DFT results

We ran r2SCAN+rVV10 on a lone Os ad-atom on Mo(110) and found that its minimum adatom–Mo distance in the ground-state adsorption geometry is 2.37 angstrom, its height above the topmost atom of the clean surface at the most stable adsorption site is 1.77 angstrom, its Bader charge at the most stable site is -0.78 e and its abs(μ_spin) on the adatom (Hirshfeld, lowest site) is 0.00 μ_B.